First-principles data

Calculations on ThB2O5 [P21/m] with r²SCAN yield a net magnetization of 0.00 μB/atom.

Calculations on MnCu2Zn [Fm-3m] with r²SCAN yield a mass per unit volume of 8.05 g/cm^3, an atomisation energy per atom of 3.20 eV per atom and a density of states at the Fermi energy of 0.401 per eV per atom.

With r²SCAN, we obtain for Y2BiO3Br3 [C2/m] a formation enthalpy of -2.57 eV per atom.

Calculations on La2Tm4O9 [R-3] with r²SCAN yield a mass per unit volume of 7.42 g/cm^3 and a signed distance to the hull of all other phases (positive above) of 136 meV per atom.

With PBEsol+DMFT at 600 K, paramagnetic, we obtain for Mn5O6 [C2/m] (double counting: following, kelvin: 600) a DMFT bandgap E_g in the PM phase of 1.4 eV, a largest long-lived local moment of the paramagnet along a single axis from dynamical mean-field theory of 4.8 μB and a largest instantaneous local magnetic moment along one axis from DMFT of 4.82 μB.

Calculations on Zr2Te3Cl4 [Cm] with r²SCAN+D4 yield a net magnetization of 0.00 μB/atom.

Calculations on Y2PtTl [Fm-3m] with a learned potential yield an energy of the lowest competing structure found in a search relative to this crystal (both relaxed with a machine-learning potential, not DFT) of -107 meV per atom.

With PBEsol+DMFT at 600 K, we obtain for lithium manganese silicate [Pmn21] (double counting: following, kelvin: 600) a relative DMFT spectral weight of the magnetic ions at the poorer gap edge (taken as 0 for no gap or a gap set by a wide band) of 34 % and a mean long-time local moment on manganese in dynamical mean-field theory of 4.8 μB.

Calculations on Na2LiBN2 [P42/mnm] with r²SCAN yield a mass per unit volume of 1.99 g/cm^3 and an atomisation energy per atom of 3.92 eV per atom.

With PBE, we obtain for LaEuCoAl6 [F-43m] a mass per unit volume of 4.84 g/cm^3, a signed distance to the hull of all other phases (positive above) of 63 meV per atom, an atomisation energy per atom of 3.95 eV per atom and a density of states at the Fermi energy of 0.70 per eV per atom.

With PBE, we obtain for CrTiO4 [P2/c] a maximum on-site magnetic moment of 1.66 μB, a saturation magnetization of 0.39 T, an absolute spin polarisation at the Fermi level of 100 % and an energy of the lowest non-ferromagnetic order relative to the ferromagnetic state of 31 meV per magnetic atom.

Calculations on CaVHO2 [I4/mcm] with HSE06 yield a maximum on-site magnetic moment of 1.29 μB, a saturation magnetization of 0.00 T and an energy of the lowest non-ferromagnetic order relative to the ferromagnetic state of -150 meV per magnetic atom.

With r²SCAN, we obtain for Pd3Cd [I4/mmm] (spin-unpolarized) an atomic volume of 15.9 Å³/atom.

With PBE, we obtain for SrMgH4 [Cmc21] a mass per unit volume of 2.56 g/cm^3, a signed distance to the hull of all other phases (positive above) of -7 meV per atom and an atomisation energy per atom of 2.42 eV per atom.

Calculations on scandium monotelluride [Cmcm] with PBE yield a formation enthalpy of -1.11 eV per atom.

Calculations on GaAlP2 [P-4m2] with r²SCAN+rVV10 yield a formation enthalpy of -0.62 eV per atom.

With r²SCAN, we obtain for CsFe2O4 [I-4] a net magnetization of 0.14 μB/atom.

Calculations on Sr2CuAlO4 [P21/m] with r²SCAN+rVV10 yield a net magnetization of 0.00 μB/atom.

With PBE, we obtain for Ba2ReO5 [Cmcm] (no spin) a formation enthalpy of -2.33 eV per atom.

Calculations on cobalt hydroxide [P-3m1] with r²SCAN+rVV10 yield a mass per unit volume of 3.96 g/cm^3, a signed distance to the hull of all other phases (positive above) of 50 meV per atom and an atomisation energy per atom of 4.16 eV per atom. In experiments on Co(OH)2 (P-3m1), the density is 3.81 g/cm³ (β, C6 type).

With HSE06, we obtain for rubidium peroxide [Immm] a computed energy gap of 3.39 eV.

Calculations on MnPdAs [P-62m] with PBE yield an atomic volume of 15.9 Å³/atom.

Calculations on K3Ni4F12 [Im-3m] with r²SCAN yield a net magnetization of 0.00 μB/atom.

With r²SCAN, we obtain for Ti4MoB2As [I4/mcm] a formation enthalpy of -0.85 eV per atom.